free-standing (110)-cut membrane of rutile-structured SnO$_{2}$ (P42/mnm) comprising 6 cationic layers, p(2×1), clean surfaces, 1 substitutional Zn at Sn sites with 1 O vacancy per 43 Å² cell, dopants in the surface cation layer by r2SCAN on r2SCAN+rVV10 geometries (remark: not checked against measurements) → solution energy (taking up wurtzite ZnO and giving off rutile SnO2) 0.395 eV per Zn, change on doping in the vacuum-level step (face near the dopants minus far face) -0.70 eV